DFT results

| crystal | space group | method | calculated band gap by G0W0, before the exciton [eV] |
|---|---|---|---|
| orthorhombic potassium metazirconate | Pnma | G0W0@r²SCAN, before the exciton | 6.09 |
| tetragonal BeAg2GeS4 | I-4 | G0W0@r²SCAN, before the exciton | 2.78 |
| ilmenite-type zinc metatitanate | R-3 | G0W0@r²SCAN, before the exciton | 5.12 |
| wurtz-kesterite ZnLi2GeSe4 | - | G0W0@r²SCAN, before the exciton | 3.46 |
| orthorhombic TiBi2O5 | Cmc21 | G0W0@r²SCAN, before the exciton | 4.34 |
| trigonal lithium zirconium nitride | P-3m1 | G0W0@r²SCAN, before the exciton | 2.93 |
| orthorhombic Cd2MgS3 | Cmc21 | G0W0@r²SCAN, before the exciton | 3.45 |
| orthorhombic ZnCd2S3 | Cmc21 | G0W0@r²SCAN, before the exciton | 2.72 |
| Cs4HfO4 | P21/c | G0W0@r²SCAN, before the exciton | 4.93 |
| ferroelectric LiTaO3 | R3c | G0W0@r²SCAN, before the exciton | 5.96 |
| orthorhombic AlCdSbS | Pmn21 | G0W0@r²SCAN, before the exciton | 1.62 |
| monoclinic ZnTlAsO4 | P21 | G0W0@r²SCAN, before the exciton | 5.70 |
| orthorhombic strontium tellurate | Pbcn | G0W0@r²SCAN, before the exciton | 5.40 |
| wurtz-kesterite SnZnLi2S4 | - | G0W0@r²SCAN, before the exciton | 3.97 |
| orthorhombic Ga2MgGeN4 | Pmn21 | G0W0@r²SCAN, before the exciton | 3.99 |